Computed values

Calculations on the reaction RuO(MeCp)* → RuO* + (MeCp)* on Ru(0001) with rev-vdW-DF2 (remark: DFT didn't follow the whole path) yield a Ru–C distance in the transition state, breaking bond of 2.85 Å, a modulus of the imaginary harmonic frequency of the transition structure on a rigid slab of 78 cm-1, a net QTAIM charge on the adsorbate in the transition state of -1.07 e and a zero-point energy contribution to the forward activation barrier of -0.12 eV.